Task: estimate the r2SCAN+rVV10 result for a single Cu adatom on one layer of pseudomorphic W on Mo(110) (remark: this method missed its lab check on metal adatoms; the added element's arrangement is assumed).
Answer: energy of adsorption from the free atom (negative for stable adsorption) -3.977 eV

Q: What does RPBE give for a single Cu adatom on W(110) with Sb in a quarter of its top layer (remark: the same calculation in r2SCAN+rVV10 missed its lab check on metal adatoms; the added element's arrangement is assumed)?
A: The energy of adsorption from the free atom (negative for stable adsorption) is -2.619 eV.

Q: What does RPBE give for a lone Cu adatom on two epitaxial Ir monolayers strained to the in-plane lattice of the underlying Ru(0001) (remark: the same calculation in r2SCAN+rVV10 missed its lab check on metal adatoms; the added element's arrangement is assumed)?
A: The energy of adsorption from the free atom (negative for stable adsorption) is -2.858 eV.

Q: What does GGA-PBEsol give for a single Ru adatom on one layer of pseudomorphic Ni on Cu(100) (remark: the same calculation in r2SCAN+rVV10 missed its lab check on metal adatoms; the adatom is metastable, as it's lower once it enters or rearranges the surface; the added element's arrangement is assumed)?
A: The energy of adsorption from the free atom (negative for stable adsorption) is -6.433 eV.

Task: estimate the RPBE result for the Ru monomer on Ta(110) with a quarter of the first-layer atoms replaced by Cu (remark: the same calculation in r2SCAN+rVV10 missed its lab check on metal adatoms; the added element's arrangement is assumed).
Answer: energy of adsorption from the free atom (negative for stable adsorption) -6.007 eV

Q: What does r2SCAN+rVV10 give for a single Mn adatom on graphene (remark: this method missed its lab check on metal adatoms)?
A: The energy of adsorption from the free atom (negative for stable adsorption) is -0.407 eV.

Task: estimate the RPBE result for an isolated iridium adatom on the (0001) surface of cobalt subjected to 3% tensile biaxial strain (remark: the same calculation in r2SCAN+rVV10 missed its lab check on metal adatoms).
Answer: energy of adsorption from the free atom (negative for stable adsorption) -5.106 eV